## rhombohedral NiRhF6 (10-10) surface (space group R-3), 5.7 Å film
DFT (r2SCAN) results
computed band gap: 0.5 eV

## tetragonal ScNi2Ge3 (space group I4/mmm)
hybrid DFT (HSE06) results
computed band gap: 0.0 eV

## CaSiN2 (space group I-42d)
HSEsol results
computed band gap: 5.3 eV
experiment: CaSiN2 (orthorhombic, Pbca): optical gap 4.16 eV (approximate value, diffuse reflection spectrum)

## orthorhombic Fe11Si (010) surface (space group Cmmm), 17.7 Å film
hybrid DFT (HSE06) results
computed band gap: 0.0 eV

## monoclinic In2V2O7 (space group C2/m)
EV93 results
computed band gap: 0.3 eV

## BiSbS3 (space group C2/m), sheet, 2 layers
GLLB-SC results
computed band gap: 2.2 eV

## B4CO4, (110) film, about 12 Å thick (on the ordered crystal's own axes), with Se for the outermost O
DFT (r2SCAN) results
computed band gap: 1.9 eV

## Sr2Sb2Te (space group I4/mmm), (100) surface, 8.6 Å film
DFT (PBEsol) results
computed band gap: 0.4 eV

## monoclinic CoCr2Se4 (space group C2/m)
PBEsol+DMFT results
computed band gap: 0.0 eV

## K2NaCrF6 (space group Fm-3m), (110) surface, 11.7 Å film
hybrid DFT (HSE06) results
computed band gap: 5.2 eV

## W2Mo (space group Cmcm), (001) surface, 11.1 Å film
PBEsol+DMFT results
computed band gap: 0.0 eV

## rhombohedral RhSb3Se8 (space group R-3m)
HSE06+D3(BJ) results
computed band gap: 0.0 eV

## tetragonal Hf3Fe2In (space group P4/mmm)
DFT (r2SCAN) results
computed band gap: 0.0 eV

## TiTaO4, (010) film, about 11 Å thick (on the ordered crystal's own axes), with S for the outermost O
DFT (r2SCAN) results
computed band gap: 0.0 eV

## tetragonal RhCo4Al5 (110) surface (space group P4/mmm), 8.1 Å film
hybrid DFT (HSE06) results
computed band gap: 0.0 eV

## Tl4InBr5 (space group I4/m), (100) surface, 5.2 Å film
hybrid DFT (HSE06) results
computed band gap: 3.3 eV

## Ag2HgGeSSe3 (space group Cm)
HISS results
computed band gap: 1.1 eV

## stannite-type Cu2HgSiTe4 (100) surface, 12.2 Å film
HSE12 results
computed band gap: 0.5 eV

## rhombohedral TaMo6 (0001) surface (space group R-3m), 6.4 Å film
DFT (PBEsol) results
computed band gap: 0.0 eV

## RuNi2Cu2Al5, (110) film, about 8 Å thick (on the ordered crystal's own axes), with Ti for the outermost Al
hybrid DFT (HSE06) results
computed band gap: 0.0 eV

## rhombohedral Rh4Cu (space group R-3m)
hybrid DFT (HSE06) results
computed band gap: 0.0 eV

## monoclinic In2Ga2Te3S3 (space group Cm)
HSE06+D3(BJ) results
computed band gap: 1.0 eV

## hexagonal BaCuSb (11-20) surface (space group P63/mmc), 4.5 Å film
N12-SX results
computed band gap: 1.5 eV

## tetragonal Nb2Co (101) surface (space group I4/mcm), 5.7 Å film
hybrid DFT (HSE06) results
computed band gap: 0.0 eV

## monoclinic MgCdZnTe3 (010) surface (space group Cm), 8.9 Å film
DFT (PBEsol) results
computed band gap: 1.9 eV

## LaRhBN (space group P4/nmm)
r²SCAN+SOC results
computed band gap: 0.0 eV

## monoclinic Rb2VSe5 (001) surface (space group C2), 14.8 Å film
r²SCAN+rVV10 results
remark: not the ground state; doubtful: the gap is so narrow that the bands may be crossed or inverted
computed band gap: 0.1 eV

## monoclinic TlSbTe2 (space group C2/m)
hybrid DFT (HSE06) results
computed band gap: 0.5 eV

## tetragonal Ca4Mg (001) surface (space group P-421c), 11.5 Å film
HISS results
computed band gap: 0.0 eV

## tetragonal CdZnGe2As4 (space group I-4)
hybrid DFT (HSE06) results
computed band gap: 0.7 eV

## rhombohedral BeCd4SSe4 (11-20) surface (space group R3m), 4.1 Å film
r²SCAN+D3(BJ) results
computed band gap: 2.6 eV

## orthorhombic BeGeP2 (space group Fdd2)
evGW@r²SCAN results
computed band gap: 1.8 eV